{"formula": "Pr24Mg7Ga", "sg": "P4/mmm", "case": "no spin", "xc": "r²SCAN", "density [g/cm³]": 5.85, "states at Fermi level [per eV per atom]": 1.068}
{"formula": "NaUCl6", "sg": "C2/m", "xc": "r2SCAN+rVV10", "density [g/cm³]": 3.46, "energy above competing phases [meV/atom]": -32, "cohesive energy [eV/atom]": 3.92}
{"formula": "ZnSc2S4 thiospinel", "xc": "r²SCAN", "density [g/cm³]": 3.26, "energy above competing phases [meV/atom]": 3, "cohesive energy [eV/atom]": 4.90}
{"formula": "Co3OsO8", "sg": "Immm, no. 71", "xc": "r²SCAN", "density [g/cm³]": 7.54, "energy above competing phases [meV/atom]": 15, "cohesive energy [eV/atom]": 4.96, "states at Fermi level [per eV per atom]": 0.23}
{"formula": "Ca8Tm4CuIn4Se20", "sg": "P1, no. 1", "case": "no spin", "xc": "r2SCAN+rVV10", "density [g/cm³]": 5.49, "states at Fermi level [per eV per atom]": 0.13}
{"formula": "chalcopyrite zinc silicon diarsenide", "sg": "I-42d, no. 122", "experiment": "density 4.69 g/cm³ (298 K, pycnometry)", "xc": "r²SCAN", "density [g/cm³]": 4.71, "energy above competing phases [meV/atom]": -111}
{"formula": "Ca2CuZn2As3", "sg": "P6_3/mmc, no. 194", "xc": "r²SCAN", "density [g/cm³]": 5.07, "energy above competing phases [meV/atom]": -1, "cohesive energy [eV/atom]": 3.31}
{"formula": "Ag2MgSnS4", "sg": "P-42m, no. 111", "xc": "r²SCAN", "density [g/cm³]": 4.24, "energy above competing phases [meV/atom]": 22, "cohesive energy [eV/atom]": 3.47}
{"formula": "strontium orthoborate", "sg": "R-3c, no. 167", "case": "no spin", "xc": "r²SCAN", "density [g/cm³]": 4.26, "cohesive energy [eV/atom]": 6.26}
{"formula": "Ba6MgHf(BO3)6", "sg": "R-3, no. 148", "xc": "BEEF-vdW", "density [g/cm³]": 5.02}
{"formula": "Bi15Sc16TcO48", "sg": "P1, no. 1", "xc": "r²SCAN", "density [g/cm³]": 7.18, "cohesive energy [eV/atom]": 5.54}
{"formula": "Sc3InS6", "sg": "C2/c, no. 15", "xc": "r²SCAN", "density [g/cm³]": 3.35, "energy above competing phases [meV/atom]": 44, "cohesive energy [eV/atom]": 5.02}
{"formula": "GaTi4N3", "sg": "P6_3/mmc, no. 194", "xc": "PBEsol", "density [g/cm³]": 5.75, "energy above competing phases [meV/atom]": -21, "states at Fermi level [per eV per atom]": 0.17}
{"formula": "MgPtIn", "sg": "F-43m", "xc": "r²SCAN", "density [g/cm³]": 8.81, "energy above competing phases [meV/atom]": 14, "cohesive energy [eV/atom]": 3.94, "states at Fermi level [per eV per atom]": 0.43}
{"formula": "SrBeSbH", "sg": "P3m1, no. 156", "xc": "r2SCAN+rVV10", "density [g/cm³]": 4.81, "energy above competing phases [meV/atom]": -98, "cohesive energy [eV/atom]": 3.49}
{"formula": "HgHfF6", "sg": "R-3, no. 148", "xc": "r²SCAN", "density [g/cm³]": 6.29, "energy above competing phases [meV/atom]": 44, "cohesive energy [eV/atom]": 4.62}